Computed values

| crystal | case | functional | remark | result |
|---|---|---|---|---|
| thermal ALD of NiSi2 on Si-terminated NiSi2(111) from Ni(tmeda)Cl2, then SiH3Cl | doses: 10 Pa for 2 s then 100 Pa for 10 s, with 5 s purges, tmeda: tetramethylethylenediamine | a mean-field microkinetic model on rev-vdW-DF2 (worse than guessing on published processes) | this model missed its lab check; growth from the precursor alone may be false; the model has no sink for the precursor's carbon, so any that stays limits growth; some by-products' volatility is assumed; saturation is unsure, as dense layers rebuild the surface; a dose's limit may be the assumed depth at some temperatures | T_min of the ALD window (scan range 50–400 °C) 250 °C |
| Cu atom inserted into amorphous SiBCN containing 8% H | most stable site in each amorphous cell, cell-averaged | DD-PBE0 on r2SCAN geometries | not checked against measurements; the glass is a bond-switching model; the guest binds to a flaw of the glass in some cells; a charge between them is left out, as it didn't stay on the guest | (-/+) CTL above the VBM 2.07 eV |
| gas-phase dissociation MoCpCl(CO)2⁺ → MoCpCl(CO)⁺ + CO | - | ωB97M-V//ωB97X-D3(BJ) | not checked against measurements; a ground state's spin is unsure | fragmentation energy at 0 K 1.25 eV |
| w-GaN:La with La at 16.7% of cation sites | ε = +2% (biaxial), (0001) film, Ga40La8N48 SQS supercell, collective wurtzite-to-wurtzite inversion via the layered-hexagonal geometry | r2SCAN+rVV10 | this method missed its lab check; real films switch at far lower fields | intrinsic coercive field for forward switching, from the steepest slope of the energy path 34.0 MV/cm; homogeneous-switching coercive field from the path's steepest slope, backward 34.0 MV/cm |
| In-Zn-O in the amorphous phase (In:Zn at. ratio 1:3) | Zn atom (bonded to 4 O; 2.49 Å from the defect) at an O vacancy holding one H (charge +1; as H on metal; the missing O was bonded to 1 In and 3 Zn; nearest metals Zn at 1.7 Å, In at 2.1 Å, Zn at 2.2 Å, Zn at 2.5 Å and Zn at 3.1 Å) | r2SCAN | such values missed their lab check; a learned potential made the glass; the sign means little, as η is near 1 | C_Q(⁶⁷Zn) 18.5 MHz; ηQ 0.96 |
| P4mm PbTiO3(001) slab between two RuO2-terminated SrRuO3(001) electrodes held at the same potential | 17 cation planes with PbO outermost, ε_biaxial = -1%, SrRuO3 (Pm-3m perovskite) strained to the film's in-plane cell, sharp-interface monodomain model | r2SCAN+rVV10 | not checked against measurements; sensitive to spin; carriers spilled into the film in r2SCAN+rVV10, so barriers and fields reflect a pinned band edge, not the interface | dielectric displacement at the film centre 77.6 μC/cm² |
| bare Cu(111) | reaction AlH3(NMe3) → AlH2(NMe3)* + H* (AlH3(NMe3) = trihydrido(trimethylamine)aluminium), 0.88 nm² cell, gas at 10 Pa | transition-state theory on optB88-vdW//r2SCAN+rVV10 | r2SCAN+rVV10 missed its lab check on sticking probabilities; no saddle was found | log10 of the reaction probability at 250 °C 0.0 |
| exchange reaction TiBr4(g) + SiH(CH3)3(g) → TiHBr3(g) + SiBr(CH3)3(g) | - | ωB97M-V//ωB97X-D3(BJ) | not checked against measurements | enthalpy of the singlet transition state relative to the separated reactants at 298 K 89.9 kJ mol⁻¹ |
| polar orthorhombic (Pca21) HfO2 with Mg on 3.12% of the cation sites and compensating vacancies on 1.56% of the O sites | (001) film with εxx = εyy = +1% in the film plane, one Hf31MgO63 SQS supercell, homogeneous reversal via space group Pbcm, O atoms traversing the cation planes | LDA | not checked against measurements | ferroelectric switching barrier 157.5 meV per formula unit; E_reversed − E_initial (dopants fixed in place) -0.1 meV per formula unit; half of the polarisation reversal 2P_s along the c-axis 66.7 μC/cm² |
| amorphous phase of Al2SiO5 | reaction Si-O + NH3 → Si-NH2 + H-O of one molecule with one Si-O bond, one reaction site chosen for a low transition state: 1.61 Å bond, attacked Si 4-fold coordinated by O, leaving O linked to 1 Si and 1 Al at 122° from the bond | PBE0-D3(BJ) on r2SCAN+rVV10 geometries | barely checked against measurements; a learned potential made the glass; other bonds change too; probably about 0.2 eV too low, to judge by coupled cluster on molecules; the search is unsure in glasses with a metal; the attacked bond doesn't fully break | E(TS) − E(free molecule) − E(empty glass) 0.50 eV |
| W-doped SnO2 (P42/mnm, 3.12% of Sn sites substituted, 8.6×10²⁰ cm⁻³) | periodic charge-neutral doping, pristine r2SCAN lattice constants, SOC not included | r2SCAN | not checked against measurements | total moment μ_tot per dopant 0.99 μ_B; W magnetic moment 0.77 μ_B; magnetic moment on the ligands of W -0.04 μ_B |
| near-interfacial V_O in an amorphous HfO2/InGaZn4O7 bilayer, both layers amorphous | site with 2 Ga and 2 Zn neighbors in amorphous InGaZn4O7, 5.1 Å away from interface 2 | HSE06 | one site in one model; one charge is only metastable; the defect moves or rebonds away from this site; a lower structure may be missing; this method missed its lab check | ε(+2/+1) − E_VBM, a-InGaZn4O7 4.37 eV; energy from the +2/+1 transition level up to the amorphous InGaZn4O7 CBM -1.89 eV; ε(+2/+1) − E_VBM, a-HfO2 4.40 eV; energy from the +2/+1 transition level up to the amorphous HfO2 CBM 1.16 eV |